Calculated properties

The (100) surface of K4IrO4 (I4/m) (11.7 Å film) was studied in MACE-MPA-0+D3(BJ) (machine-learned potential), where its γ$_{surf}$ equals 0.68 J m-2.
HfGeTe$_4$ (110) (Cmc2$_1$) (11.5 Å thick) was studied in DFT (LDA) (remark: doubtful: it includes the strain energy of another functional's geometry), where its γ$_{surf}$ equals 0.71 J m-2.
The (110) surface of chalcopyrite CuGaSe2 (I-42d) (7.8 Å film) was studied in PET-OMAD-S (machine-learned potential), where its γ$_{surf}$ equals 0.39 J m-2.
Within PET-OMat-S (machine-learned potential), the (100) surface of VReSi4 (C2/m) (7.7 Å film) is found to have a γ$_{surf}$ of 2.24 J m-2.
Within DFT-PBEsol, Mg$_2$SnSiN$_4$ (100) (I-4) (7.1 Å thick) is found to have a γ$_{surf}$ of 2.98 J m-2.
Within PET-MAD-S 1.6 (machine-learned potential), a (0001)-oriented surface of low quartz (SiO$_2$) (18.4 Å thick) is found to have a γ$_{surf}$ of 2.53 J m-2. Experimentally, SiO2 (quartz, P3121) has a mean surface energy of 0.78 J/m² (powder).
RuIrCo (11-20) (P3m1) (5.3 Å thick) was studied in MACE-MPA-0 (machine-learned potential), where its γ$_{surf}$ equals 2.57 J m-2.
The (101) surface of CoNiSi4 (P4/mmm) (12.3 Å film) was studied in revPBE (remark: doubtful: it includes the strain energy of another functional's geometry), where its γ$_{surf}$ equals 1.19 J m-2.
Within DFT-PBEsol, TaNb (010) (Cmmm) (18.5 Å thick) is found to have a γ$_{surf}$ of 2.45 J m-2.
GeNiSi (110) (F-43m) (3.9 Å thick) was studied in DFT (LDA) (remark: doubtful: it includes the strain energy of another functional's geometry), where its γ$_{surf}$ equals 1.33 J m-2.
Within DFT-PBE, ilmenite LiNbO$_3$ (10-11) (8.7 Å thick) is found to have a γ$_{surf}$ of 0.64 J m-2.
C$_2$Si (11-20) (P3m1) (5.9 Å thick) was studied in Tersoff (force field), where its γ$_{surf}$ equals 0.74 J m-2.
Ta$_2$NbC$_3$ (10-10) (P-3m1) (8.2 Å thick) was studied in optB88-vdW (remark: doubtful: it includes the strain energy of another functional's geometry), where its γ$_{surf}$ equals 3.53 J m-2.
Within SevenNet-0 (machine-learned potential), CaFI (11-20) (P6$_3$/mmc) (11.0 Å thick) is found to have a γ$_{surf}$ of 0.14 J m-2.
Within PET-MAD-S 1.6 (machine-learned potential), HfZrCN (11-20) (P3m1) (9.6 Å thick) is found to have a γ$_{surf}$ of 2.97 J m-2.
Within DFT (LDA), AuCu$_2$Sn$_3$ (110) (C2/m) (4.1 Å thick) (remark: doubtful: it includes the strain energy of another functional's geometry) is found to have a γ$_{surf}$ of 1.04 J m-2.
Within DFT-PBEsol, ZrSe$_2$ (100) (Pca2$_1$) (10.0 Å thick) is found to have a γ$_{surf}$ of 0.86 J m-2.
The (001) surface of B20 NiSi (P213) (6.7 Å film) was studied in DFT-PBEsol, where its γ$_{surf}$ equals 1.13 J m-2.
The (110) surface of zinc-blende AlP (F-43m) (5.8 Å film) was studied in PBEsol+D3 (remark: doubtful: it includes the strain energy of another functional's geometry), where its γ$_{surf}$ equals 1.23 J m-2.
Within LAK, CsSbO$_2$ (001) (C2/c) (7.1 Å thick) (remark: doubtful: it includes the strain energy of another functional's geometry) is found to have a γ$_{surf}$ of 0.30 J m-2.
Within DFT (LDA), the (110) surface of AlSb (F-43m) (17.6 Å film) (remark: doubtful: it includes the strain energy of another functional's geometry) is found to have a γ$_{surf}$ of 0.72 J m-2.
Within DFT-PBE, the (0001) surface of β-Ge3N4 (P63/m) (4.6 Å film) (remark: doubtful: it includes the strain energy of another functional's geometry) is found to have a γ$_{surf}$ of 1.91 J m-2.
Within PET-MAD-S 1.6 (machine-learned potential), CdHgS$_2$ (11-20) (R3m) (4.1 Å thick) is found to have a γ$_{surf}$ of 0.29 J m-2.
GeSiO$_4$ (010) (P2$_1$2$_1$2) (7.0 Å thick) was studied in DFT-PBEsol (remark: doubtful: it includes the strain energy of another functional's geometry), where its γ$_{surf}$ equals 1.54 J m-2.